{"compound": "a parallel bilayer of BN midway between Ab Bc and Ab Ca stacking", "system": "at -4% biaxial strain, sites lettered from the bottom, anions in capitals", "method": "DFT (LDA)", "remark": "not checked against measurements", "energy relative to Ab Bc stacking [meV per unit cell]": 3.84, "interlayer distance between facing atomic planes [Å]": 3.266}